Simulation summary

Compound  Space group  Case  Method  Theoretical minimum direct band gap [eV]
GaCu$_2$ScO$_4$  P$\bar{3}$m1, #164  -  GW (G0W0 from PBE)  2.572
ordered SnS$_{0.6}$Se$_{1.4}$  P3m1, #156  -  hybrid DFT (HSE06)  1.531
TiSi$_2$C$_3$  I$\bar{4}$m2, #119  (001) biaxial strain, ε = +2%  GW (G0W0 from PBE)  1.344
Pt$_2$SnS$_2$Te$_3$Se  -  nanosheet, uniaxial ε = -2.4% along the shortest lattice translation  r2SCAN+rVV10  1.429
SnPbAg$_2$Se$_4$  I$\bar{4}$, #82  -  HSE06@PBE  1.687
TaNbO5  Pmm2  +3.38% shear strain between [100] and [001]  DFT (LDA)  2.548
ordered Hf$_{0.25}$Zr$_{0.75}$O$_2$  I$\bar{4}$2m, #121  at 12 gigapascals  HSE06@PBE  6.115
Mg2CdZn2S5  Imm2  -  r2SCAN+D3(BJ)-ATM  2.700